First-principles data

* m-hafnium oxide, Co-for-Hf substitution, total magnetization (μB): 4 for q = -1, 3 for q = -2: r²SCAN (remark: the host also self-traps holes; such barriers missed their lab check, and real ones can be far lower) Marcus hole-capture barrier, q = -2 0.28 eV